[r2SCAN+U] monoclinic silver copper iron oxide Ag2CuFeO4 [P2/m]: arithmetic mean of the phonon frequencies = 309 cm^-1, Debye temperature from the first moment of the phonon density of states = 593 K, maximum phonon gap = 0 cm^-1, ZPVE = 57.5 meV atom⁻¹, mass-specific isochoric heat capacity at 298 K = 0.404 J g⁻¹ K⁻¹
[DFT (r2SCAN)] Nb2Ir2InSb [I-42d]: Nb-projected ⟨ωph⟩ = 194 cm^-1, Ir-projected ⟨ωph⟩ = 140 cm^-1, In-projected ⟨ωph⟩ = 154 cm^-1, Sb-projected ⟨ωph⟩ = 166 cm^-1
[r2SCAN+rVV10] orthorhombic lead oxide Pb2O3 [Cmcm]: Pb-projected ⟨ωph⟩ = 103 cm^-1, O-projected ⟨ωph⟩ = 349 cm^-1
[r2SCAN+rVV10] monoclinic AsCuO4 [C2/m]: Cu-projected ⟨ωph⟩ = 283 cm^-1, As-projected ⟨ωph⟩ = 291 cm^-1, O-projected ⟨ωph⟩ = 511 cm^-1
[DFT (r2SCAN)] tetragonal AgBSe2 [I-42d]: Ag-projected ⟨ωph⟩ = 76 cm^-1, B-projected ⟨ωph⟩ = 506 cm^-1, Se-projected ⟨ωph⟩ = 172 cm^-1
[DFT (r2SCAN)] triclinic ordered Ga1.5Al0.5O3 [P-1]: Ga-projected ⟨ωph⟩ = 252 cm^-1, Al-projected ⟨ωph⟩ = 405 cm^-1, O-projected ⟨ωph⟩ = 505 cm^-1
[DFT (r2SCAN)] SrBiVO5 [P-1]: Sr-projected ⟨ωph⟩ = 132 cm^-1, Bi-projected ⟨ωph⟩ = 107 cm^-1, V-projected ⟨ωph⟩ = 420 cm^-1, O-projected ⟨ωph⟩ = 404 cm^-1
[DFT (r2SCAN)] Ni2TiAl [Fm-3m]: Ni-projected ⟨ωph⟩ = 141 cm^-1, Ti-projected ⟨ωph⟩ = 241 cm^-1, Al-projected ⟨ωph⟩ = 301 cm^-1
[DFT (r2SCAN)] L12 IrMn3 [Pm-3m]: Mn-projected ⟨ωph⟩ = 203 cm^-1, Ir-projected ⟨ωph⟩ = 115 cm^-1
[r2SCAN+rVV10] K4EuP2S8 [Ibam]: K-projected ⟨ωph⟩ = 102 cm^-1, Eu-projected ⟨ωph⟩ = 81 cm^-1, P-projected ⟨ωph⟩ = 413 cm^-1, S-projected ⟨ωph⟩ = 223 cm^-1
[r2SCAN+rVV10] LaAgGeTe3 [P21/m]: Ag-projected ⟨ωph⟩ = 88 cm^-1, La-projected ⟨ωph⟩ = 96 cm^-1, Ge-projected ⟨ωph⟩ = 97 cm^-1, Te-projected ⟨ωph⟩ = 95 cm^-1
[r2SCAN+rVV10] rhombohedral ordered Mg0.8Zn0.2Se [R3m]: Mg-projected ⟨ωph⟩ = 256 cm^-1, Zn-projected ⟨ωph⟩ = 135 cm^-1, Se-projected ⟨ωph⟩ = 140 cm^-1
[DFT (r2SCAN)] orthorhombic copper chromium tin sulfide CuCrSnS4 [Imma]: Cu-projected ⟨ωph⟩ = 119 cm^-1, Cr-projected ⟨ωph⟩ = 230 cm^-1, Sn-projected ⟨ωph⟩ = 141 cm^-1, S-projected ⟨ωph⟩ = 270 cm^-1
[DFT (r2SCAN)] rhombohedral silver iridium fluoride Ag6IrF12 [R-3]: arithmetic mean of the phonon frequencies = 193 cm^-1, Debye temperature from the first moment of the phonon density of states = 370 K, maximum phonon gap = 84 cm^-1, ZPVE = 35.9 meV atom⁻¹, mass-specific isochoric heat capacity at 298 K = 0.403 J g⁻¹ K⁻¹
[r2SCAN+rVV10] Ba2GaSbS5 [Pnma]: Ba-projected ⟨ωph⟩ = 82 cm^-1, Ga-projected ⟨ωph⟩ = 191 cm^-1, Sb-projected ⟨ωph⟩ = 117 cm^-1, S-projected ⟨ωph⟩ = 217 cm^-1
[DFT (r2SCAN)] rhombohedral lanthanum magnesium palladium oxide La2MgPdO6 [R-3]: La-projected ⟨ωph⟩ = 125 cm^-1, Mg-projected ⟨ωph⟩ = 354 cm^-1, Pd-projected ⟨ωph⟩ = 277 cm^-1, O-projected ⟨ωph⟩ = 399 cm^-1
[r2SCAN+rVV10] hexagonal strontium antimonide SrSb [P-62m]: Sr-projected ⟨ωph⟩ = 106 cm^-1, Sb-projected ⟨ωph⟩ = 96 cm^-1
[DFT (r2SCAN)] monoclinic BaHfO6SrZr [P21]: Ba-projected ⟨ωph⟩ = 108 cm^-1, Sr-projected ⟨ωph⟩ = 110 cm^-1, Hf-projected ⟨ωph⟩ = 165 cm^-1, Zr-projected ⟨ωph⟩ = 236 cm^-1, O-projected ⟨ωph⟩ = 376 cm^-1
[DFT (r2SCAN)] monoclinic strontium yttrium zirconium oxide Sr2YZrO6 [P21/c]: arithmetic mean of the phonon frequencies = 256 cm^-1, Debye temperature from the first moment of the phonon density of states = 491 K, maximum phonon gap = 35 cm^-1, ZPVE = 47.6 meV atom⁻¹, mass-specific isochoric heat capacity at 298 K = 0.475 J g⁻¹ K⁻¹
[DFT (r2SCAN)] monoclinic strontium silver platinum oxide Sr2AgPtO6 [P21/c]: arithmetic mean of the phonon frequencies = 274 cm^-1, Debye temperature from the first moment of the phonon density of states = 525 K, maximum phonon gap = 9 cm^-1, ZPVE = 50.9 meV atom⁻¹, mass-specific isochoric heat capacity at 298 K = 0.366 J g⁻¹ K⁻¹
[DFT (r2SCAN)] hexagonal intermetallic CePtIn [P-62m]: Ce-projected ⟨ωph⟩ = 101 cm^-1, Pt-projected ⟨ωph⟩ = 77 cm^-1, In-projected ⟨ωph⟩ = 116 cm^-1
[DFT (r2SCAN)] CaBiRuO6 [P-31c]: Ca-projected ⟨ωph⟩ = 194 cm^-1, Bi-projected ⟨ωph⟩ = 140 cm^-1, Ru-projected ⟨ωph⟩ = 258 cm^-1, O-projected ⟨ωph⟩ = 417 cm^-1
[DFT (r2SCAN)] SrAu2S4 [I41/a]: Sr-projected ⟨ωph⟩ = 111 cm^-1, Au-projected ⟨ωph⟩ = 115 cm^-1, S-projected ⟨ωph⟩ = 262 cm^-1
[r2SCAN+rVV10] CdZn4Te4Se [Imm2]: Cd-projected ⟨ωph⟩ = 99 cm^-1, Zn-projected ⟨ωph⟩ = 140 cm^-1, Te-projected ⟨ωph⟩ = 116 cm^-1, Se-projected ⟨ωph⟩ = 153 cm^-1
[DFT (r2SCAN)] cubic pyrochlore Ca2O7Ta2: Ca-projected ⟨ωph⟩ = 181 cm^-1, Ta-projected ⟨ωph⟩ = 175 cm^-1, O-projected ⟨ωph⟩ = 433 cm^-1
[DFT (r2SCAN)] melilite-type Be2GeO7Pr2: Pr-projected ⟨ωph⟩ = 147 cm^-1, Be-projected ⟨ωph⟩ = 655 cm^-1, Ge-projected ⟨ωph⟩ = 308 cm^-1, O-projected ⟨ωph⟩ = 463 cm^-1
[r2SCAN+rVV10] rhombohedral magnesium telluride MgTe [R-3m]: Mg-projected ⟨ωph⟩ = 225 cm^-1, Te-projected ⟨ωph⟩ = 92 cm^-1
[r2SCAN+U] monoclinic silver nickel manganese oxide Ag2NiMnO4 [P2/m]: Ag-projected ⟨ωph⟩ = 127 cm^-1, Ni-projected ⟨ωph⟩ = 237 cm^-1, Mn-projected ⟨ωph⟩ = 329 cm^-1, O-projected ⟨ωph⟩ = 465 cm^-1
[DFT (r2SCAN)] Zr3Cu4Si6 [I4/mmm]: Zr-projected ⟨ωph⟩ = 178 cm^-1, Cu-projected ⟨ωph⟩ = 175 cm^-1, Si-projected ⟨ωph⟩ = 301 cm^-1
[r2SCAN+U] inverse spinel Mn2NiO4 [Imma]: Ni-projected ⟨ωph⟩ = 235 cm^-1, Mn-projected ⟨ωph⟩ = 271 cm^-1, O-projected ⟨ωph⟩ = 446 cm^-1
[r2SCAN+rVV10] monoclinic S6Sc2TeTl2 [C2/m]: Tl-projected ⟨ωph⟩ = 42 cm^-1, Sc-projected ⟨ωph⟩ = 204 cm^-1, Te-projected ⟨ωph⟩ = 120 cm^-1, S-projected ⟨ωph⟩ = 215 cm^-1
[DFT (r2SCAN)] monoclinic Ba3O9PtRuY [C2/m]: Ba-projected ⟨ωph⟩ = 89 cm^-1, Y-projected ⟨ωph⟩ = 212 cm^-1, Pt-projected ⟨ωph⟩ = 196 cm^-1, Ru-projected ⟨ωph⟩ = 266 cm^-1, O-projected ⟨ωph⟩ = 392 cm^-1